DFT results

Q: What does rev-vdW-DF2//r2SCAN+rVV10 give for HCOOH adsorbed on the fluorinated m-HfO₂(1̄11) surface with a surface F density of 18.3 nm⁻² (adsorbed without dissociation, 0.76/nm²) (remark: not checked against measurements; the surface is metastable, as it has a lower form; a bond of the surface opens)?
A: The E_slab+ads − E_slab − E_ads,free is -1.04 eV.

Task: estimate the HSE06-D3//r2SCAN+rVV10 result for Hf(NMe2)4 adsorbed on bare bixbyite In2O3(111) (coverage 0.56 per nm², intact) (remark: not checked against measurements).
Answer: E_slab+ads − E_slab − E_ads,free -3.39 eV

Q: What does ωB97M-V//r2SCAN+rVV10 give for GaMe3 adsorbed on fluorinated wurtzite ZnO(10-10), with 11.9 F per nm² (coverage 0.75 per nm², intact) (remark: not checked against measurements; partly dissociated, with a bond stretched by over 18%; the surface is metastable, as it has a lower form; at best metastable, as a reacted form is lower in r2SCAN+rVV10; a bond of the surface opens)?
A: The E_slab+ads − E_slab − E_ads,free is -0.96 eV.

Task: estimate the ωB97M-V//r2SCAN+rVV10 result for iPrOH adsorbed on amorphous SiO2 with 4.1 OH per nm² (adsorbed without dissociation, 0.69/nm²) (remark: the same calculation in r2SCAN+rVV10 missed its lab check; one small patch, and a learned potential made the glass; the surface is metastable, as it has a lower form).
Answer: E_slab+ads − E_slab − E_ads,free -1.06 eV

Task: estimate the rev-vdW-DF2 result for Ta(NMe2)5 adsorbed on bare Co(0001) (adsorbed without dissociation, 0.68/nm²) (remark: the same calculation in r2SCAN+rVV10 missed its lab check).
Answer: E_slab+ads − E_slab − E_ads,free -1.07 eV

Task: estimate the RPA@PBEsol//r2SCAN+rVV10 result for AlMe3 adsorbed on hydroxylated β-Ga2O3(010), with 5.8 terminal OH and 5.8 bridging OH per nm² (coverage 0.73 per nm², intact) (remark: not checked against measurements; counts from the monomer, though the vapour can be largely dimers; at best metastable, as a reacted form is lower in r2SCAN+rVV10).
Answer: E_slab+ads − E_slab − E_ads,free -1.26 eV

Q: What does RPBE//rev-vdW-DF2 give for NH3 adsorbed on Ru(10-15) precovered with 5.9 C2H5 per nm² (1.35 nm² cell) (remark: the same calculation in rev-vdW-DF2 missed its lab check on clean surfaces; the layer has a lower arrangement that the search missed; the search may have missed a lower arrangement of the layer)?
A: The chemisorption or physisorption energy (negative if bound) is 0.16 eV and the weakening of adsorption relative to the clean surface (positive if weaker) is 1.01 eV.

Q: What does rev-vdW-DF2 give for adsorbed CH₂CNH on the Ni-terminated (100) surface of δ-Ni₂Si (axis convention b < a < c) (remark: this method missed its lab check)?
A: The chemisorption or physisorption energy (negative if bound) is -2.05 eV and the reaction energy to form it from the gases CH₄, NH₃ and H₂ is 2.26 eV.

Task: estimate the vdW-DF2 result for Ti(OMe)4 adsorbed on bare CoSi2(111), ending in a Si-Co-Si trilayer (coverage 0.91 per nm², intact) (remark: not checked against measurements; counts from the monomer, though the vapour can be largely dimers).
Answer: E_slab+ads − E_slab − E_ads,free -1.13 eV

Q: What does rev-vdW-DF2 give for Al(OEt)3 adsorbed on bare Cu(111) (coverage 0.67 per nm², intact) (remark: the same calculation in r2SCAN+rVV10 missed its lab check; counts from the monomer, though the vapour can be largely dimers)?
A: The E_slab+ads − E_slab − E_ads,free is -1.62 eV.

Task: estimate the r2SCAN+rVV10//rev-vdW-DF2 result for CpH adsorbed on Al-terminated RuAl(100) (remark: the same calculation in rev-vdW-DF2 missed its lab check).
Answer: chemisorption or physisorption energy (negative if bound) -1.43 eV and formation energy (reference species: CH₄(g), H₂(g)) 5.33 eV

Q: What does rev-vdW-DF2 give for AlMe2(OiPr) adsorbed on bare Ni(111) (adsorbed without dissociation, 1.20/nm²) (remark: the same calculation in r2SCAN+rVV10 missed its lab check; counts from the monomer, though the vapour can be largely dimers; at best metastable, as a reacted form is lower in r2SCAN+rVV10)?
A: The E_slab+ads − E_slab − E_ads,free is -1.52 eV.

Task: estimate the vdW-DF2 result for CH₄ adsorbed on the bare (111) facet of Rh (adsorbed without dissociation, 1.01/nm²) (remark: the same calculation in r2SCAN+rVV10 missed its lab check).
Answer: E_slab+ads − E_slab − E_ads,free -0.14 eV

Task: estimate the r2SCAN+rVV10//rev-vdW-DF2 result for NbF₄ adsorbed on the (101̄2) facet of NbSi₂ with Si as the terminating layer (remark: the same calculation in rev-vdW-DF2 missed its lab check; some starts fell apart, so it may be short-lived).
Answer: chemisorption or physisorption energy (negative if bound) -2.27 eV and formation energy with Nb(s), HF(g) and H₂(g) as reference states -5.27 eV

Task: estimate the RPBE-D3//r2SCAN+rVV10 result for O3 adsorbed on a free monolayer of WSe2 (coverage 0.66 per nm², intact) (remark: not checked against measurements; the gap nearly closes, so it's sensitive to the cell and method).
Answer: E_slab+ads − E_slab − E_ads,free -0.28 eV

Task: estimate the rev-vdW-DF2 result for N₂H₄ on Mo(110) with 2.7 preadsorbed CH₂CHCH₂ per nm² (A = 1.12 nm²) (remark: this method missed its lab check on clean surfaces).
Answer: chemisorption or physisorption energy (negative if bound) -1.10 eV and weakening of adsorption relative to the clean surface (positive if weaker) 0.64 eV